When the (010) surface plane of cadmium diarsenide in Pna2$_{1}$ (8.5 Å slab) is calculated with PBEsol+D3(BJ) (remark: doubtful: it includes the strain energy of another functional's geometry), the surface formation energy is 0.90 J m-2. When the (100) surface plane of EuGa$_{4}$ in I4/mmm (6.5 Å slab) is calculated with GGA-PBEsol, the surface formation energy is 0.86 J m-2. We ran BEEF-vdW on the (100) surface plane of MgPtIn in I4mm (15.6 Å slab) (remark: doubtful: it includes the strain energy of another functional's geometry) and found that its surface formation energy is 1.08 J m-2. When the (100) surface plane of MgSe$_{2}$ in C2/m (9.2 Å slab) is calculated with HISS+SOC (remark: doubtful: it includes the strain energy of another functional's geometry), the surface formation energy is 0.31 J m-2. When the (110) surface plane of Ti$_{2}$Pt$_{2}$GaSb in I-42d (10.7 Å slab) is calculated with GGA-PBEsol, the surface formation energy is 1.85 J m-2. We ran r²SCAN on the (010) surface of GdTaO4 in P2/c (16.4 Å film) (remark: doubtful: it includes the strain energy of another functional's geometry) and found that its surface formation energy is 0.79 J m-2. When the (001) surface of Mg4YPt2 in P42/mnm (4.4 Å film) is calculated with GGA-PBEsol, the surface formation energy is 1.11 J m-2. When the (110) surface plane of AuCu$_{2}$Zn in Pmm2 (10.8 Å slab) is calculated with GGA-PBEsol, the surface formation energy is 1.25 J m-2.